Computed values

Crystal  Space group  Case  Theory  Remark  Specific surface energy [J m-2]
TiMo3Ga2C2  P3m1  (11-20) facet, film 7.6 angstroms in thickness  PET-MAD-S 1.6 (machine-learned potential)  -  2.46
TiBi2  I4/mcm  (101) surface, 8.9 Å film  MACE-MPA-0 (machine-learned potential)  -  0.56
BaRh2Zn2  I4/mmm  (100) facet, film 9.0 angstroms in thickness  HSE06  doubtful: it includes the strain energy of another functional's geometry  1.03
Ba4SbBr5  C2/m  (010) facet, film 9.8 angstroms in thickness  HSE06  -  0.34
ScGeSe  P4/nmm  (100) facet, film 5.5 angstroms in thickness  HSE06  doubtful: it includes the strain energy of another functional's geometry  1.19
Pt2AuAg3  P-3m1  (0001) facet, film 14.1 angstroms in thickness  EAM (force field)  -  0.71
Hf4S  P2/c  (001) facet, film 11.4 angstroms in thickness  r2SCAN+rVV10  doubtful: it includes the strain energy of another functional's geometry  2.37
Sr3Al2SnGe  Imm2  (100) surface, 6.5 Å film  PBEsol  -  0.91